Calculated properties

r2SCAN gives Au5Mg4Ca (space group P4/mmm) a real part of the dielectric constant at a wavelength of 633 nm of -20 and a dielectric loss factor ε″ at 633 nm wavelength of 15.